* LaYZnAl (space group F-43m), neutral Al-on-Y antisite (Al_{Y}), 32-atom cell, from the pure elements: HSE06 (remark: doubtful: it includes the strain energy of another functional's geometry) E_form 0.95 eV
* La2Te5 (space group Cmcm), neutral native La interstitial (La_{i}), 28-atom cell, La-rich: r²SCAN+D3(BJ) (remark: doubtful: the cell, or its vacuum, may be too small for this result) E_form 1.69 eV
* Ta2Pd9Te (space group P4/mmm), neutral O interstitial, 24-atom cell, from the pure elements: PBEsol E_form -0.72 eV
* As3Se2 (space group R-3m), neutral Se vacancy (V_{Se}), 35-atom cell, As-rich: PET-OMat-S (machine-learned potential) (remark: doubtful: it includes the strain energy of another functional's geometry) E_form 0.02 eV
* NaLa2TlTe4 (space group P2/m), neutral Cu in an interstitial position (Cu_{i}), 32-atom cell, from the pure elements: r2SCAN E_form 1.47 eV
* SrMgRh4 (space group F-43m), neutral O interstitial, 24-atom cell, from the pure elements: LDA (remark: doubtful: it includes the strain energy of another functional's geometry) E_form -2.55 eV
* Ba3Rh7B2 (space group C2/m), neutral Ba vacancy (V_{Ba}) (20-fold site), 36-atom cell, from the pure elements: rev-vdW-DF2 (remark: doubtful: it includes the strain energy of another functional's geometry) E_form 2.28 eV
* Heusler ScCu2Al, neutral Cu-on-Al antisite (Cu_{Al}), 32-atom cell, from the pure elements: vdW-DF-cx (remark: doubtful: it includes the strain energy of another functional's geometry) E_form 1.32 eV